{"compound": "intermetallic LaRhNi", "space_group": "Imma, #74", "method": "BLYP", "average DOS within approximately ±0.2 eV of the Fermi level [states/eV per atom]": 0.658}
{"compound": "intermetallic CoMn3Ni4", "space_group": "P4/mmm, #123", "system": "+1.6% uniaxial strain along [110]", "method": "MEAM (force field)", "remark": "not the ground state; without LO-TO splitting", "highest phonon wavenumber at q = 0 (without LO–TO splitting) [cm-1]": 289}
{"compound": "lithium phosphide (Li3P)", "space_group": "Pm-3n, #223", "method": "PBEsol on HSE06 bands + SOC", "directionally averaged electron mobility at room temperature [cm2/V·s]": 140.2, "hole mobility μ_h at room temperature (averaged over directions) [cm2/V·s]": 80.43}
{"compound": "magnesium mercury zinc telluride (MgHgZn2Te4)", "space_group": "R3m, #160", "method": "r2SCAN-L", "theoretical energy gap [eV]": 0.77}
{"compound": "Ge3S5Se", "space_group": "Cm, #8", "system": "+3% biaxial strain in the (001) plane", "method": "r2SCAN+rVV10", "volume [A^3/atom]": 21.2}
{"compound": "Ga6NP5", "space_group": "Pmm2, #25", "method": "r2SCAN", "CBM effective mass [m₀]": 0.14}
{"compound": "LuInP2O8", "space_group": "I-4m2, #119", "method": "PBEsol", "G_Hill [GPa]": 67.12, "isotropic Young's modulus in the Voigt–Reuss–Hill (VRH) scheme [GPa]": 175.6, "ω_max(Γ) of the simulation cell [cm-1]": 1042, "mixing energy relative to LuPO4 and InPO4 in the I41/amd structure [meV atom⁻¹]": 0.417, "isotropic Poisson ratio (VRH)": 0.308, "longitudinal sound velocity v_l (polycrystalline) [km s⁻¹]": 6.409}
{"compound": "molybdenum arsenide (MoAs2)", "space_group": "Cmc21, #36", "method": "LDA", "average DOS within approximately ±0.2 eV of the Fermi level [states/eV per atom]": 0.211}